Within rev-vdW-DF2//r2SCAN+rVV10, the reaction C8H11O2Si* + H* → C6H6 + C2H6O2Si* at a full inhibitor layer of trimethoxy(phenyl)silane (bound by SiPh(OMe)3 + H* → SiC8H11O2* + CH4O; 2.5 per nm²) on a-HfO2 with an OH site density of 6.7 sites/nm² (1.19 nm² cell) (remark: r2SCAN+rVV10 missed its lab check on layers' densities and losses; one patch of a glass that a learned potential made; other bonds change too) is found to have an activation barrier of 1.78 eV, a reaction energy (to the adsorbed products) of -0.36 eV, a reaction energy (to the separated products) of -0.11 eV and a desorption energy of the gaseous product of 0.25 eV.